Crystal & System & Method & Remark & Vacancy exchange barrier with a neighboring Ru vacancy [eV] \\
\hline
substitutional indium on an ruthenium site in a-Ru72B28 & averaged over the different sites & RPBE on r²SCAN geometries & not checked against measurements; a learned potential made the glass; only 1 site gave a value; sites were chosen for an easy hop of the host's atom & 0.30 \\